Simulation summary

Ag (space group Fm-3m), Pb on Ag's site at the intrinsic stacking fault on (111), relative to its site in the bulk by r2SCAN (VASP) (remark: not checked against measurements) -> site energy (1.2 Å from the fault's middle, in hexagonal stacking) -0.035 eV, site energy (3.6 Å from the fault's middle, in cubic stacking) -0.010 eV, site energy (5.9 Å from the fault's middle, in cubic stacking) -0.001 eV, site energy (10.7 Å from the fault's middle, in cubic stacking) -0.001 eV
HF adsorbed on OH/H2O-terminated AlN(0001), 3 OH and 1 H2O per 4 top Al atoms, coverage 1.00 per nm², reacted: split into F (unbound) and H (on O), 1 F-H bond opened by HSE06-D3//r2SCAN+rVV10 (remark: not checked against measurements; the slab has an unscreened polarization field; the surface is metastable, as it has a lower form; other products may be lower) -> reactive adsorption energy from the gas (negative if exothermic) -0.90 eV
(111) face of bare copper, ordered monolayer of the thiol C4H10S (R-SH → RS* + ½ H2, R = butyl), 4.55 molecules per square nanometre, with 1 in the computational cell by optB88-vdW on rev-vdW-DF2 geometries (remark: not checked against measurements; without the metal adatoms that real thiolates bind) -> reaction energy per molecule (from the uncoated surface and the gas, negative if favourable) -1.49 eV
Si3N4 on Si(001), Si atom (bonded to 3 N at 1.69 to 1.78 Å and 1 Si at 2.31 Å; 2.5 Å from the defect's centre; 1.2 Å into the amorphous Si3N4 from the interface) at an N vacancy (charge -1; 3.3 Å into the amorphous Si3N4 from the interface) in a stack by r2SCAN ΔSCF on HSE06 geometries (remark: atoms' shifts narrowly missed their lab check; one small model of the interface; the frozen core made Si's shifts 12% too large in test molecules; includes this model's interface dipole) -> core-level Si 2p binding-energy shift (relative to the mean line inside the Si without the defect) 0.97 eV
Σ11 (332)[1-10] symmetric tilt grain boundary in bcc Ta by PBEsol + Landauer transport (remark: the same calculation in r2SCAN missed its lab check) -> specific resistance 0.677 fΩ m², mean electron reflection probability 54.5 %, Landauer conductance per area 0.8038 ×10¹⁵ S/m²
OH-terminated a-WO3 (4.1 OH/nm²) as a model for tungsten native oxide, reaction HfCp2Cl2 → Hf(C5H5)2Cl* + Cl* (HfCp2Cl2 = dichlorobis(cyclopentadienyl)hafnium), surface cell area 1.46 nm², p = 10 Pa by transition-state theory on optB88-vdW//r2SCAN+rVV10 (remark: r2SCAN+rVV10 missed its lab check on sticking probabilities; a lower path may exist; one patch of a glass that a learned potential made; with estimated vibrations) -> log10 of the rate constant of the reaction from the adsorbed state in s⁻¹ (250 °C) 9.2
the reaction CHNH2* → CHNH* + H* on Pt(111) by harmonic transition-state theory on RPBE//rev-vdW-DF2 -> log10 of the forward rate constant in s⁻¹ (200 °C) 4.5, log10 of the forward rate constant in s⁻¹ (300 °C) 6.1, log10 of the forward rate constant in s⁻¹ (400 °C) 7.2, log10 of the backward rate constant in s⁻¹ (300 °C, per site at unit coverages) 5.2
bare molybdenum(110), reaction [C5H7O2]* + MoO2Br2 → Br* + [C5H7O2]MoO2Br* at a full inhibitor layer of acetylacetone (enol) (bound by Hacac → C5H7O2* + ½ H2; 3.3 per nm²), surface cell area 1.54 nm², p = 10 Pa by transition-state theory on rev-vdW-DF2//r2SCAN+rVV10 (remark: not checked against measurements; from a constrained structure, not a true saddle; the adsorbed precursor is ionized, so this holds only at about one per cell; the true top may be higher; with estimated vibrations) -> log10 of the rate constant of the reaction from the adsorbed state in s⁻¹ (400 °C) 1.8
gas-phase dissociation RhCp(C4H6)⁺ → Rh(C4H6)⁺ + Cp, ligand: butadiene by ωB97M-V//ωB97X-D3(BJ) (remark: not checked against measurements) -> dissociation energy at 0 K 3.70 eV
amorphous In-Ga-Zn-O (In:Ga:Zn = 2:1:2), O atom (bonded to 1 In, 1 Ga and 2 Zn; 2.90 Å from the defect) (the lower in coupling of 2 such) at an O vacancy (charge 0; the missing O was bonded to 1 In, 1 Ga and 1 Zn; nearest metals Ga at 1.5 Å, Zn at 1.6 Å, In at 2.2 Å, Zn at 3.3 Å and Zn at 3.4 Å) by HSE06 on r2SCAN geometries (remark: such values missed their lab check; a learned potential made the glass) -> quadrupole coupling C_Q of ¹⁷O 2.03 MHz
c-indium(III) oxide, lithium substitutional on indium, 6-fold O-coordinated In site, mean distance 2.19 Å, total magnetic moment 1 μB for q = +1 and 0 μB for q = 0 by HISS (remark: the same atoms are lower as another defect; the carrier changes its orbital on the way; the host also self-traps holes; such barriers missed their lab check, and real ones can be far lower) -> Marcus capture barrier (hole capture at charge 0) 0.00 eV
amorphous InGaZnO4 quenched at 3 K/ps, O atom (bonded to 2 In and 1 Ga; 3.75 Å from the defect) at an O vacancy (charge 0; the missing O was bonded to 1 In, 1 Ga and 2 Zn; nearest metals Ga at 1.7 Å, Zn at 1.7 Å, In at 2.6 Å, Zn at 2.8 Å and Ga at 3.7 Å) by HSE06 on r2SCAN geometries (remark: such values missed their lab check; a learned potential made the glass; the sign means little, as η is near 1) -> quadrupole coupling C_Q of ¹⁷O -3.17 MHz